| Compound | Symmetry | Case | Functional | Remark | Energy of formation [eV] |
|---|---|---|---|---|---|
| Na6CdGe2 | C2/m, #12 | neutral antisite Na on the Cd sublattice (Na(Cd)), 36-atom simulation cell, with respect to the elemental phases | HSE06 hybrid DFT | doubtful: it includes the strain energy of another functional's geometry | 0.93 |
| Mn2Au3 | Fmmm, #69 | neutral vacancy on the Mn sublattice (V(Mn)), 30-site supercell, μ_Mn at the Mn-rich limit | HSE06 hybrid DFT | doubtful: it includes the strain energy of another functional's geometry | 1.08 |
| CoAuIn3 | P3m1, #156 | neutral antisite Co on the In sublattice (Co(In)) (8-fold site), 30-atom simulation cell, with respect to the elemental phases | r2SCAN meta-GGA | doubtful: the cells may be in different spin or electronic states, so their differences needn't come from the stated change | 1.23 |
| BaPtAl6 | P4/mmm, #123 | neutral H interstitial (H(i)), 32-atom simulation cell, with respect to the elemental phases | mBEEF | doubtful: it includes the strain energy of another functional's geometry | 0.19 |
| Pt2PdAl | Fmmm, #69 | neutral antisite Pd on the Pt sublattice (Pd(Pt)) (12-fold site), 32-atom simulation cell, with respect to the elemental phases | DFT (PBEsol) | - | 0.10 |
| Cs2LiTlCl6 | Fm-3m, #225 | neutral vacancy on the Cl sublattice (V(Cl)), 30-atom simulation cell, with respect to the elemental phases | r2SCAN meta-GGA | - | 1.74 |
| AgAl6 | I4/mmm | neutral Al vacancy (site 3 of 3), 35-atom cell, Ag-rich | r2SCAN meta-GGA | - | 0.62 |
| VWIr2 | P4/mmm, #123 | neutral vacancy on the Ir sublattice (v(Ir)), 32-atom simulation cell, with respect to the elemental phases | HSE06 hybrid DFT | doubtful: it includes the strain energy of another functional's geometry | 3.93 |
| NbPdCu4 | F-43m, #216 | neutral vacancy on the Nb sublattice (V(Nb)), 24-atom simulation cell, with respect to the elemental phases | r2SCAN meta-GGA | - | 1.83 |
| Ti3In | Fm-3m, #225 | neutral antisite In on the Ti sublattice (In(Ti)) (next to 4 In and 4 Ti), 32-site supercell, μ_Ti at the Ti-rich limit | r2SCAN meta-GGA | - | 0.99 |
| LaZrNi8B2 | P6/mmm, #191 | neutral antisite Zr on the Ni sublattice (Zr(Ni)) (6-fold site), 36-atom simulation cell, with respect to the elemental phases | DFT (PBEsol) | - | 0.28 |
| YPd6Sb4 | P-6m2, #187 | neutral Xe interstitial (Xe(i)), 33-atom simulation cell, with respect to the elemental phases | SCAN+rVV10 | doubtful: it includes the strain energy of another functional's geometry | 5.24 |
| Y3Sn7 | Cmmm, #65 | neutral vacancy on the Sn sublattice (V(Sn)) (site 2 of 4), 30-site supercell, μ_Y at the Y-rich limit | r²SCAN+D3(BJ)-ATM | - | 0.78 |
| Ba3Au4Al4 | I-42m | neutral Au interstitial, 33-atom cell, from the pure elements | DFT (PBEsol) | - | 0.44 |
| Cd3Ga2GeO8 | Cm | neutral Ga-on-Cd antisite (site 1 of 3), 28-atom cell, from the pure elements | SevenNet-l3i5 (machine-learned potential) | - | -2.23 |
| Ta3Pd7Au2 | I4/mmm, #139 | neutral antisite Au on the Pd sublattice (Au(Pd)) (next to 2 Au, 6 Pd and 4 Ta), 24-atom simulation cell, with respect to the elemental phases | PET-OMAD-S (machine-learned potential) | - | 0.65 |